Calculated properties

- WN (tungsten mononitride) (space group Pm-3m): r2SCAN meta-GGA shear modulus μ 245 GPa, elastic modulus 603 GPa [observed: WN (phase not stated): Young's modulus = 390 GPa (single crystal)]
- Co4H (space group Pm-3m): r2SCAN meta-GGA shear modulus μ 115 GPa, elastic modulus 291 GPa
- Sc2SnGe (space group P6_3/mmc): r2SCAN meta-GGA magnetic moment 0.00 μB per atom
- Cu2Mo2Te5 (space group P2_1/m): r²SCAN+rVV10 formation energy per atom -0.13 eV atom⁻¹
- Ca3MnAsF5 (space group P6_3mc): r²SCAN+U maximum on-site magnetic moment 3.93 Bohr magnetons, net magnetization 0.00 T, magnetic energy difference ΔE = E_other − E_FM (lowest-energy other order) -134 meV per magnetic atom
- Ca5Bi6NiO12Cl6 (space group Amm2): r²SCAN+rVV10 decomposition energy ΔE_d (compound minus competing phases) 35 meV/atom
- CaLu2(NO3)8 (space group I-4): HSE06 hybrid DFT formation energy per atom -0.95 eV atom⁻¹
- β-PdCu, (110) surface plane: PET-MAD non-dissociative H2 adsorption energy for structures optimised and evaluated with a machine-learning interatomic potential -0.29 eV
- BiSnGeO5 (space group P4/mmm): r²SCAN+rVV10 calculated band gap E_g 0.00 eV
- Nb4Mn6NiBe (space group P-3m1), double counting: fixed, bands: pbesol, kelvin: 600: PBEsol+DMFT at 600 K with a fixed double counting minimum of the magnetic-ion character at the VBM and at the CBM (DMFT, 0 if gapless or if the gap is set by a wide band) 0.00 %
- Li2Pb2S3 (space group C2/m): HSE06 hybrid DFT calculated minimum direct energy gap 1.86 eV, crystal density 5.36 g/cm³, decomposition energy ΔE_d (compound minus competing phases) 24 meV/atom
- NiPd2 (space group P-3m1), double counting: fixed, kelvin: 600: PBEsol+DMFT at 600 K with a fixed double counting minimum of the magnetic-ion character at the VBM and at the CBM (DMFT, 0 if gapless or if the gap is set by a wide band) 0.00 %
- MoFeSi (space group P-62m): r2SCAN meta-GGA maximum on-site magnetic moment 2.31 Bohr magnetons, net magnetization 0.78 T, absolute value of the spin polarization at E_F 6 %, magnetic energy difference ΔE = E_other − E_FM (lowest-energy other order) 4.6 meV per magnetic atom
- CoNi2Sn2 (space group Pnma): r2SCAN meta-GGA V/N 14.9 A^3/atom
- FeInO3 (space group R3m): r²SCAN+U maximum on-site magnetic moment 3.83 Bohr magnetons, net magnetization 0.00 T, magnetic energy difference ΔE = E_other − E_FM (lowest-energy other order) -197.7 meV per magnetic atom
- GaSi (space group P-1): r2SCAN meta-GGA V/N 19.8 A^3/atom
- ErFeZn2 (space group P-3m1): r2SCAN meta-GGA formation energy per atom -0.26 eV atom⁻¹
- Sc2SnB2 (space group Cmmm), ISPIN = 1: r2SCAN meta-GGA V/N 15.6 A^3/atom
- Hf3CdB4 (space group R-3m): r2SCAN meta-GGA crystal density 11.20 g/cm³, decomposition energy ΔE_d (compound minus competing phases) 13 meV/atom, atomisation energy per atom 6.43 eV atom⁻¹, Fermi-level density of states 0.32 per eV per atom
- LiMnNi4Ga2 (space group Pmmm): r2SCAN meta-GGA formation energy per atom -0.26 eV atom⁻¹
- B5O3N3 (space group Pmmn): HSE06 hybrid DFT calculated band gap E_g 6.23 eV
- Ta3Ir3Bi2 (space group P2_1/c): r²SCAN+rVV10 V/N 20.5 A^3/atom
- Sc3InHf2S10 (space group I4_1/amd): r²SCAN+rVV10 formation energy per atom -1.81 eV atom⁻¹
- Cr2InAs3 (space group Pmn2_1): r²SCAN+rVV10 formation energy per atom -0.27 eV atom⁻¹